1. gas-phase reaction Zr(NMe2)3(OiPr) → Zr(NMe2)3 + OiPr: ωB97M-V//PBE0-D3(BJ) (remark: not checked against measurements) bond dissociation enthalpy at 298 K 492.2 kJ/mol, ΔrG (298 K, 1 bar) 442 kJ/mol, ΔrG (500 K, 1 bar) 404 kJ/mol, ΔrG (700 K, 1 bar) 366 kJ/mol
2. Mo adatom on free-standing graphene with a hexavacancy (one six-membered ring missing) whose 6 rim atoms are replaced by O, relaxed adsorption geometry: r2SCAN+rVV10 net Bader charge of Mo 0.11 e, Mo magnetic moment (Hirshfeld) 5.70 μB, net spin moment 6 μB, shortest Mo–O interatomic distance 3.34 angstrom
3. H/Si(001)-(2×1), H-covered everywhere but the reaction site, reaction PH2C(CH3)3(g) → PHC(CH3)3* + H* (dissociative adsorption) at neighbouring atoms of two dimers in one row (bare Si and bare Si), surface cell area 2.36 nm²: rev-vdW-DF2//r2SCAN+rVV10 (remark: not checked against measurements) reactant adsorption energy (negative if bound) -1.58 eV, reaction energy ΔE, separated reactants → product -2.67 eV
4. amorphous InGaZnO4 with 6.9 OH per nm², N atom (in C8H25N4Sn; bonded to H, 2 C and Sn; donating an H bond to O) of reacted Sn(NMe2)4 (turned into C8H25N4Sn (with H from the slab, on Ga and O)), coverage 0.86 per nm²: PBEsol ΔSCF on r2SCAN+rVV10 geometries (remark: its lab check passed, but had no case like this; one small patch, and a learned potential made the glass; the surface is metastable, as it has a lower form; other products may be lower) N 1s XPS binding energy referred to the vacuum level of the surface before adsorption and calibrated to a single measured peak 404.74 eV
5. amorphous Al2O3 with 7.2 OH/nm², reaction C2H5S* + H2 → EtSH + H* at a full inhibitor layer of ethanethiol (bound by EtSH + OH* → C2H5S* + H2O; 4.5 per nm²), 1.11 nm² surface unit cell: rev-vdW-DF2//r2SCAN+rVV10 (remark: r2SCAN+rVV10 missed its lab check on layers' densities and losses; one patch of a glass that a learned potential made; the slab has a lower form) ΔE, separated reactants → adsorbed products 0.61 eV, ΔEr for non-interacting reactants going to non-interacting products 1.29 eV, desorption energy of the gaseous by-product 0.68 eV
6. gas-phase ion-pair formation e⁻ + GaMe(OMe) → GaMe⁺ + OCH3⁻ + e⁻: PBE0-D3(BJ)//ωB97X-D3(BJ) (remark: not checked against measurements) thermochemical threshold Eth(0 K) 8.58 eV
7. gaseous TiCpF, name: (cyclopentadienyl)fluorotitanium: PBE0-D3(BJ)//ωB97X-D3(BJ) (remark: the singlet is spin-contaminated, so the true gap is probably about twice this) Eel(S = 0) − Eel(S = 1) 0.28 eV
8. amorphous In-Ga-Zn oxide (In:Ga:Zn = 2:1:3), H atom (neighbours Ga at 1.68 Å (which has 4 O), Zn at 1.99 Å (4 O); nearest O at 2.43 and 2.49 Å) at interstitial H (charge -1; as H on metal; nearest metals Ga at 1.7 Å, Zn at 2.0 Å, Zn at 2.4 Å, Zn at 2.8 Å and Zn at 3.2 Å): LAK on r2SCAN geometries (remark: such values missed their lab check, which had only other elements; a learned potential made the glass; usually not the lowest form at this charge) nuclear quadrupole coupling constant C_Q of ²H 0.045 MHz, quadrupole asymmetry parameter η 0.23
9. amorphous GaZnO_x (Ga/Zn = 2/1), O atom (bonded to 2 Ga and 2 Zn; 3.81 Å from the defect) at an O vacancy holding one H (charge -1; as H on metal; the missing O was bonded to 3 Ga; nearest metals Ga at 1.4 Å, Ga at 1.6 Å, Ga at 2.2 Å, Ga at 3.4 Å and Zn at 3.4 Å): r²SCAN (remark: not checked against measurements; a learned potential made the glass; metals trap two of the electrons, and in HSE06 such forms are almost never as stable as charge +1; without the cell's charged background, about 0.2 eV higher per unit of positive charge; with the core hole its sign may differ) O 1s XPS binding energy shift (initial-state approximation) referenced to the mean of all O sites in the defect-free film -0.59 eV, O 1s binding energy shift in the initial-state approximation, relative to the same atom without the defect -0.17 eV
10. rearranged form of bare β-Ga2O3(010), after replacing 5.1 O per nm² by 2 Cl each, reaction O(surface) + 2 HCl(g) → 2 Cl(surface) + H2O(g), 1.37 nm² cell: rev-vdW-DF2//r2SCAN+rVV10 (remark: not checked against measurements; a rebuilt layer, which a real surface needn't reach) ΔEr averaged over coverage from 0 to this value -1.73 eV, interval-averaged reaction energy (coverage from 2.9/nm² to the current coverage) -1.25 eV
11. atomic Cl adsorbed on hydroxylated monoclinic HfO2(-111), with 2.3 terminal OH and 2.3 bridging OH per nm², coverage 0.76 per nm²: r2SCAN+rVV10 Bader charge on the adsorbate (net, positive for electron loss) -0.45 e, adsorbate-induced shift of the vacuum level 0.18 eV, adsorbate spin magnetic moment from Hirshfeld partitioning (absolute value) 0.37 μB
12. polar orthorhombic (Pca21) Hf0.5Zr0.5O2 with Nb on 12.5% of the cation sites and compensating vacancies on 3.12% of the cation sites, stress-free, one quasi-random Zr14Hf13Nb4O64 cell, single domain, axis 1 the long one and 3 along the polarization as counted from fluorite: LDA (remark: not checked against measurements) piezoelectric charge constant d33 -2.8 pm/V, piezoelectric charge constant d31 -2.2 pm/V, piezoelectric charge constant d32 -2.3 pm/V, piezoelectric charge constant d15 -2.2 pm/V, piezoelectric charge constant d24 7.5 pm/V, piezoelectric strain coefficient d33,f of a laterally clamped film, along c -4.30 pm/V
13. reaction of VO(OH)2–OVO(OH)2 (model compound for V2O5) with HF and the H3O⁺ ion that cleaves the V–O linkage in water, 3 additional explicit water molecules, 1 M preassociated etchant, incoming ligand binds to the metal first: LC-ωPBE-D3(BJ)/SMD//B3LYP-D4 (remark: this method missed its lab check; the change with temperature is unreliable; the metal has fewer neighbors than in many solids, so may react far more easily than its film; the metal may hold too few waters; ωB97M-V's barriers on metals are below measured ones; forms with a further bridge, which can be much lower, were left out) log10 of the pseudo-first-order Eyring rate constant per bond in s⁻¹ at 80 °C and 1 mol/L preassociated etchant 4.3
14. heavily doped GaAs (F-43m) with 3.12% substitution of Ga by Cd ([Cd] = 6.9×10²⁰ cm⁻³), periodic charge-neutral doping, pristine r2SCAN lattice constants, SOC not included: r²SCAN (remark: not checked against measurements) relative band velocity at EF (doped/undoped, with the dopant-array band-folding correction) 0.98, unfolded spectral weight at the Fermi level 86 %, Cd character of the band at the Fermi surface 3.8 %, wavefunction weight of the undoped band on the replaced atom at kF 0.9 %
15. m-ZrO2 (space group P21/c) with substitutional La at 6.25% and Si at 3.12% of cation sites plus charge-compensating vacancies at 1.56% of O sites, fully relaxed Zr29La2SiO63 supercell, one special quasi-random structure: r²SCAN (remark: not checked against measurements; the monoclinic phase is strongly distorted) calculated energy gap (counting any defect levels) 4.35 eV
16. amorphous phase of In-Ga-Zn-O with 4:2:3 cation stoichiometry, In atom (bonded to 5 O; 2.63 Å from the defect) at interstitial H (charge +1; as a hydroxyl; nearest metals In at 2.6 Å, In at 2.6 Å, In at 2.7 Å, Ga at 2.8 Å and In at 3.0 Å): r²SCAN (remark: such values missed their lab check, which had only other elements; a learned potential made the glass; the sign means little, as η is near 1) ¹¹⁵In quadrupolar coupling constant C_Q 233 MHz, quadrupole asymmetry parameter η 0.94